Simulation summary

1. hydroxylated α-cristobalite SiO2(101) (single silanols, 4.9 OH/nm²), surface O atom (bonded to Si, and to Ta of the adsorbate; 0.3 Å below the adsorbate-free surface's top heavy atom) beside the adsorbed product of the step O-TaCl4* + SiH4 → O-TaHCl3* + SiH3Cl (earlier: TaCl5 binds at O-H and loses Cl as HCl), coverage 0.61 per nm²: r2SCAN+rVV10 (remark: the product may have lower forms) d(O–Si) 1.64 angstrom, r(O_surf–Ta_ads) 1.89 angstrom